First-principles data

According to BEEF-vdW, Pb substituting for In in InGa2 [Fd-3m] (1 in 8) has a ΔE_sub of 0.0 eV. According to OFR2, Pb substituting for As (next to 6 Hf) in Hf3ZrBi2As2 [P3m1] (1 in 8) (remark: doubtful: it includes the strain energy of another functional's geometry) has a ΔE_sub of 2.8 eV. At the OFR2 level, a W dopant on a Mo site (next to 2 Mo, 6 Si and 4 Ta) in TiMo2TaSi4 [#25] (1 in 8) (remark: doubtful: it includes the strain energy of another functional's geometry) shows a ΔE_sub of 0.4 eV. According to r2SCAN+rVV10, Co substituting for Ir (site 2 of 2) in VCrIr6 [P-6m2] (1 in 18) has a ΔE_sub of 0.7 eV. At the PBEsol+D3(BJ) level, a S dopant on a Te site in Be3ZnTe4 [#215] (1 in 32) (remark: doubtful: it includes the strain energy of another functional's geometry) shows a ΔE_sub of -1.1 eV. According to r²SCAN, a P dopant on a N site (site 2 of 6) in Hf6ZrCN6 [#8] (1 in 18) (remark: doubtful) has a ΔE_sub of 3.1 eV. At the PET-OMat-S (machine-learned potential) level, a Ge dopant on an In site (6-fold site) in In2BiSe4 [#74] (1 in 8) shows a ΔE_sub of 0.6 eV. According to r2SCAN+SOC, Al substituting for Ga in Sc4RhPd2Ga [R-3m] (1 in 4) has a ΔE_sub of 0.4 eV. According to r²SCAN, Au substituting for W in WP2 [Cmc21] (1 in 12) has a ΔE_sub of 3.6 eV. According to HSE06, As substituting for Sn (next to 6 Ag and 6 Sn) in Pd4Ag5Sn3 [P3m1] (1 in 12) (remark: doubtful: it includes the strain energy of another functional's geometry) has a ΔE_sub of 0.0 eV. At the LDA level, a Hg dopant on a Zn site (next to 2 Ge and 1 Zn) in La2Zn3Ge [#25] (1 in 12) (remark: doubtful: it includes the strain energy of another functional's geometry) shows a ΔE_sub of -0.1 eV. According to PET-OMAD-S (machine-learned potential), a Te dopant on a S site in Pt2AgS4 [#141] (1 in 16) has a ΔE_sub of 0.6 eV.